Calculated properties

Calculations on reacted MoO2Cl2 (split into ClMoO2 (on O and Y) and Cl (on Y)) on fluorinated bixbyite Y2O3(111) with a bridging fluorine density of 3.1 × 10¹⁴ cm⁻² (at a coverage of 0.52/nm²) with r2SCAN on r2SCAN+rVV10 geometries (remark: other products may be lower) yield a shift of the vacuum level by the adsorbate (relative to the adsorbate-free surface) of 0.42 eV.
With r2SCAN on r2SCAN+rVV10 geometries, we obtain for intact adsorbed pyridine on bare Cu2O (111) substrate (at a coverage of 0.81/nm²) (remark: another termination may be more stable; the surface is metastable, as it has a lower form; includes a rearrangement of the slab) a shift of the vacuum level by the adsorbate (relative to the adsorbate-free surface) of -1.42 eV.
Calculations on intact adsorbed MoF6 on bare GaN (10-10) substrate (at a coverage of 1.01/nm²) with r2SCAN on r2SCAN+rVV10 geometries yield a shift of the vacuum level by the adsorbate (relative to the adsorbate-free surface) of 0.96 eV.
With r2SCAN on r2SCAN+rVV10 geometries, we obtain for reacted SiMe3Cl (split into C3H9Si (on F) and Cl (on Zn)) on wurtzite ZnO(10-10) bearing 11.9 F per nm² after fluorination (at a coverage of 0.75/nm²) (remark: the surface is metastable, as it has a lower form; other products may be lower) a shift of the vacuum level by the adsorbate (relative to the adsorbate-free surface) of -0.69 eV.
Calculations on intact adsorbed HNEtMe on hydroxylated monoclinic HfO2(-111), with 2.3 terminal OH and 2.3 bridging OH per nm² (coverage 0.76 per nm²) with r2SCAN on r2SCAN+rVV10 geometries yield a shift of the vacuum level by the adsorbate (relative to the adsorbate-free surface) of -0.45 eV.
Calculations on intact adsorbed MeSO3H on Si(100)-(2×1), with one OH and one H on each dimer, and every OH on the same side of the row (coverage 0.85 per nm²) with r2SCAN on r2SCAN+rVV10 geometries (remark: the surface is metastable, as it has a lower form; at best metastable, as a reacted form is lower) yield a shift of the vacuum level by the adsorbate (relative to the adsorbate-free surface) of -0.27 eV.
With r2SCAN on r2SCAN+rVV10 geometries, we obtain for intact adsorbed acetic acid on bare β-Si3N4 (10-10) surface (at a coverage of 0.76/nm²) (remark: at best metastable, as a reacted form is lower; a bond of the surface opens) a shift of the vacuum level by the adsorbate (relative to the adsorbate-free surface) of 0.00 eV.
With r2SCAN on r2SCAN+rVV10 geometries, we obtain for intact adsorbed SiH2(NHtBu)2 on hydroxylated (-111) face of monoclinic-phase ZrO2 bearing 4.5 bridging OH groups per square nanometer (at a coverage of 0.75/nm²) (remark: a bond of the surface opens) a shift of the vacuum level by the adsorbate (relative to the adsorbate-free surface) of -0.31 eV.